Calculated properties

With r2SCAN, we obtain for the fcc Cu(111) / about 10 Å of melt-quenched Ta / fcc Cu(111) junction (mean of 3 small samples, listed from the bottom up, close-packed rows parallel, the two leads aligned) (remark: this method missed its lab check; a learned potential made the glass; the film is partly ordered) a rigid W_sep at the weakest rigid cut of 2.87 J/m2 and a relaxed work of separation at the weakest rigid cut of 2.61 J/m2. Calculations on the body-centred cubic Mo(110) / melt-quenched TaN / body-centred cubic Mo(110) structure with a TaN thickness near 5 Å (the lowest in energy of 3 small samples, listed from the bottom up, close-packed rows parallel) with RPBE (remark: the same calculation in r2SCAN missed its lab check; a learned potential made the glass; the film has reacted with the leads) yield a rigid W_sep at the weakest rigid cut of 4.98 J/m2, a relaxed work of separation at the weakest rigid cut of 3.85 J/m2, an unrelaxed W_ad, lower Mo/TaN of 5.45 J/m2 and a rigid W_sep between the TaN and the upper Mo of 4.98 J/m2.